HSE06 gives B2Ni3O8Pt (C2/m) a calculated band gap of 3.58 eV.